Within PBEsol, Al<sub>0.75</sub>Sc<sub>0.25</sub>N (wurtzite), Zn content 2.08% and Hf content 2.08% of cation sites (stress-free, single Al<sub>34</sub>Sc<sub>12</sub>HfZnN<sub>48</sub> special quasirandom structure, lowest-barrier path found without constraints for polarization reversal in 48 formula units) (remark: not checked against measurements) is found to have a ferroelectric switching barrier of 66.4 meV per formula unit.

polar orthorhombic (Pca21) HfO2 with Gd on 6.25% of the cation sites and compensating vacancies on 1.56% of the O sites ((001) film at +2% biaxial strain, one quasi-random Hf30Gd2O63 cell, uniform polarization reversal through the tetragonal structure) was studied in PBEsol (remark: not checked against measurements; the tetragonal structure is distorted), where its ferroelectric switching barrier equals 49.6 meV per formula unit, its energy difference between the reversed and initial states at fixed dopant positions equals 18.6 meV per formula unit and its half the switched polarization along c equals 42.6 μC/cm².

HfO<sub>2</sub>:Sc (Pca2₁, 6.25% cation-site substitution, 1.56% of O sites vacant for charge balance) ((001) film biaxially strained by -1%, one Hf<sub>30</sub>Sc<sub>2</sub>O<sub>63</sub> SQS, P reversal in 32 f.u., lowest path found, path unconstrained) was studied in HSE06 on r2SCAN+rVV10 geometries (remark: not checked against measurements; the path passes a structure below both polar states), where its ferroelectric switching barrier equals 33.0 meV per formula unit.

Hf<sub>0.5</sub>Zr<sub>0.5</sub>O<sub>2</sub>:Ca (Pca2₁, 6.25% cation-site substitution, 3.12% of O sites vacant for charge balance) ((001) film with ε<sub>xx</sub> = ε<sub>yy</sub> = -2% in the film plane, one Hf<sub>15</sub>Zr<sub>15</sub>Ca<sub>2</sub>O<sub>62</sub> SQS supercell, homogeneous reversal, former spacer layers carrying the polarization afterwards and former polar layers acting as spacers) was studied in r2SCAN+rVV10 (remark: not checked against measurements), where its ferroelectric switching barrier equals 64.8 meV per formula unit, its energy difference between the reversed and initial states at fixed dopant positions equals 55.8 meV per formula unit and its half the switched polarization along c equals 51.4 μC/cm².

Within HSE06 on r2SCAN+rVV10 geometries, polar orthorhombic HfO<sub>2</sub> (space group Pca2_1) with 3.12% of the cations replaced by Al and 3.12% by P (cell relaxed to zero stress, single Hf<sub>30</sub>AlPO<sub>64</sub> SQS, all units switched together through Pbcm, oxygen penetrating the cation planes) (remark: not checked against measurements; a more distorted form of the stress-free polar phase is lower) is found to have a ferroelectric switching barrier of 193.8 meV per formula unit.

polar orthorhombic (Pca21) ZrO2 with Si on 3.12% of the cation sites and Ce on 3.12% of the cation sites (stress-free, one quasi-random Zr30SiCeO64 cell, lowest unconstrained path found for polarization reversal in 32 formula units) was studied in HSE06 on r2SCAN+rVV10 geometries (remark: not checked against measurements; the path passes a structure below both polar states; its saddle is one of uniform reversal), where its ferroelectric switching barrier equals 0.4 meV per formula unit.

AlN (wurtzite), Be content 12.5% and Ge content 12.5% of cation sites (zero stress, single Al<sub>36</sub>Be<sub>6</sub>Ge<sub>6</sub>N<sub>48</sub> SQS, homogeneous polarization switching via the nonpolar h-BN-like phase) was studied in r2SCAN+rVV10 (remark: not checked against measurements), where its ferroelectric switching barrier equals 291.7 meV per formula unit, its energy difference between the reversed and initial states at fixed dopant positions equals -0.8 meV per formula unit and its half the switched polarization along c equals 138.8 μC/cm².

GaN (wurtzite), Be content 8.33% and Sn content 8.33% of cation sites (stress-free, single Ga<sub>40</sub>Be<sub>4</sub>Sn<sub>4</sub>N<sub>48</sub> special quasirandom structure, lowest-barrier path found without constraints for polarization reversal in 48 formula units) was studied in HSE06 on r2SCAN+rVV10 geometries (remark: not checked against measurements), where its ferroelectric switching barrier equals 103.6 meV per formula unit.